Computed values

According to DFT (PBEsol), a (001) film of PtCaH4 (around 10 Å in thickness, indices relative to the ordered structure's axes, outermost H exchanged for Br) has a work function of 3.49 eV. According to hybrid DFT (HSE06), the trigonal Ni8Co3Fe(10-10) surface (P-31m, #162) (7.4 Å thick film) (remark: doubtful: the cells may be in different spin or electronic states, so their differences needn't come from the stated change) has a work function of 4.31 eV. According to MACE-MPA-0 (machine-learned potential), tantalum incorporated on the niobium sublattice in orthorhombic NbTe5 (Cmcm, #63) (1-in-6 replacement) (remark: doubtful: it includes the strain energy of another functional's geometry) has a substitution energy of 0.34 eV. According to DFT (r2SCAN), the hexagonal Rh3Cr(11-20) surface (P-6m2, #187) (6.6 Å thick film) (remark: doubtful) has a computed band gap of 0.00 eV. At the DFT (r2SCAN) level, arsenic incorporated on the nitrogen sublattice in hexagonal ordered Sc1.5Al0.5N (P63/mmc, #194) (1-in-16 replacement) shows a density of states within about 0.4 eV of the Fermi level of 0.327 states/eV per atom. According to DFT (LDA), the cubic IrNaK2H6(110) surface (Fm-3m, #225) (11.3 Å thick film) has an ionization energy of 4.39 eV. According to SOGGA, orthorhombic copper(II) metasilicate (CuSiO3) (Pmma, #51) (remark: not the ground state) has a net moment of 0.20 μB/atom. At the DFT (PBEsol) level, trigonal Ba3SeTe2 (P-3m1, #164) shows a hole mass (harmonic mean over directions) of 0.414 m_e.